DFT results

Crystal	Symmetry	System	Method	Result	observed
MgO	-	-	DFT (r2SCAN)	m_h* (harmonic average over directions) 0.895 mₑ; temperature of fusion (T_fus) 3095 K	melting point = 2800 °C (face-centred cubic)
Sc₅N₄P	C2/m, No. 12	ε_[010] = -0.5%, uniaxial	PET-OMAD-S (machine-learned potential)	strain-induced change in total energy 0.267 meV/atom; uniaxial stress (tension positive) -1.296 GPa	-